Simulation summary

crystal & system & theory & remark & O 1s binding energy (referenced to the vacuum level of the adsorbate-free surface, calibrated to one measured line) [eV] & ΔE$_B$(O 1s) relative to the substrate line [eV] \\
\hline
hydroxylated monoclinic HfO2(-111), with 2.3 terminal OH, 2.3 bridging OH and 2.3 H2O per nm² & surface O atom (bonded to H and Hf, and to Ru of the adsorbate; accepting an H bond from O; level with the adsorbate-free surface's top heavy atom) beside intact adsorbed RuO4, coverage 0.76 per nm² & HSE06 ΔSCF on r²SCAN+rVV10 geometries & its lab check passed, but had no case like this; a bond of the surface opens & 536.48 & 1.75 \\